Task: estimate the DFT-r2SCAN result for NdGeSi(013) (space group Imma, no. 74) (outermost layer Si, subsurface Ge).
Answer: outward displacement of the outermost Si atoms relative to the slab centre -0.27 Å

Task: estimate the DFT-r2SCAN result for NbSn2(010) (space group Fddd, no. 70) (outermost layer half a layer of Nb2Sn2, subsurface Sn).
Answer: electron work function 4.1 eV

Task: estimate the r2SCAN with HSE06 band edges result for Li on Zn's site in stannite CuZn2GaSe4 (space group I-42m) (in the growth that favours it most).
Answer: formation energy with the Fermi level at midgap 0.04 eV

Task: estimate the DFT-HSE06 result for lithium on the tin site in wurtz-stannite Li2CdSnS4.
Answer: trap level E_t − E_v (1+/3+) 1.11 eV, trap depth E_c − E_t (1+/3+) 1.95 eV, trap level E_t − E_v (1−/1+) 1.64 eV, trap depth E_c − E_t (1−/1+) 1.43 eV, trap level E_t − E_v (3−/1−) 2.72 eV and trap depth E_c − E_t (3−/1−) 0.35 eV

Q: What does DFT-HSE06 give for Mo on Er's site in ErMoO4F (space group P21/c) (remark: 4f levels left out)?
A: The trap level E_t − E_v (1−/0) is 4.67 eV and the trap depth E_c − E_t (1−/0) is 0.57 eV.

Task: estimate the r2SCAN+rVV10 with HSE06 band edges result for barium-site potassium in Ba3InSe4Br (space group I4/mcm, no. 140) (Wyck. 8h, x/a = 0.15, y/b = 0.65, z/c = 0, allowed chemical potentials that minimize the defect's E_f) (remark: further charges may be stable).
Answer: formation energy with the Fermi level at midgap -0.33 eV

Q: What does r2SCAN with HSE06 band edges give for C on N's site in Ca3BN3 (space group P4/mmm) (site 2g at 0 0 0.33, in the growth that favours it most)?
A: The defect formation energy ΔH_D,q (q = 0, E_F = E_V) is 1.16 eV and the defect formation energy ΔH_D,q (q = -1, E_F = E_V) is 1.21 eV.

Task: estimate the DFT-HSE06 result for Zn migration by the interstitial mechanism in SiO2 (space group P3221) (α-quartz, charge +2).
Answer: E_m along [0 0 1] 0.11 eV

Q: What does DFT-r2SCAN give for TiV3O9 (space group C2/c)?
A: The closest V–O contact distance is 1.69 Å and the closest Ti–O contact distance is 1.94 Å.

Task: estimate the r2SCAN+rVV10 with HSE06 band edges result for antimony on the aluminum site in ordered Ga0.25Al0.75Sb (space group P-43m, no. 215) (optimal growth conditions for forming the defect).
Answer: formation energy with the Fermi level at midgap 1.39 eV

Task: estimate the r2SCAN with HSE06 band edges result for the iron interstitial in alpha-Al2O3 (optimal growth conditions for forming the defect) (remark: further charges may be stable).
Answer: defect formation energy ΔH_D,q (q = +4, E_F = E_V) -5.16 eV, defect formation energy ΔH_D,q (q = +3, E_F = E_V) -4.59 eV, defect formation energy ΔH_D,q (q = +2, E_F = E_V) -2.51 eV, defect formation energy ΔH_D,q (q = +1, E_F = E_V) 2.45 eV, defect formation energy ΔH_D,q (q = 0, E_F = E_V) 8.98 eV and defect formation energy ΔH_D,q (q = -1, E_F = E_V) 17.33 eV

Task: estimate the DFT-HSE06 result for strontium-site lanthanum in SrY2S4 (space group Cmcm, no. 63).
Answer: trap level E_t − E_v (0/1+) 2.22 eV and trap depth E_c − E_t (0/1+) 0.02 eV

Task: estimate the r2SCAN with HSE06 band edges result for Ti on Ta's site in Ba2YTaO6 (space group I4/m) (in the growth that favours it most).
Answer: formation energy with the Fermi level at midgap -0.47 eV

Task: estimate the DFT-r2SCAN result for the (100) surface of AgInCr4Se8 (space group F-43m) (ending in half a plane of Ag over 2 Se, from the bulk band edges).
Answer: CBM depth below vacuum 5.2 eV

Q: What does DFT-r2SCAN give for the (103) surface of Zr3ZnIn2 (space group P4/mmm) (ending in Zr over ZrZnIn2)?
A: The electron work function is 4.2 eV.

Task: estimate the r2SCAN with HSE06 band edges result for an oxygen interstitial in triclinic La2W2O9.
Answer: E_ZPL (hole capture, initial charge -1) 2.65 eV and Franck–Condon shift for hole capture at charge -1 2.32 eV